GaAlN2 [R3m] by PBE+D3(BJ) → calculated min. direct gap 2.529 eV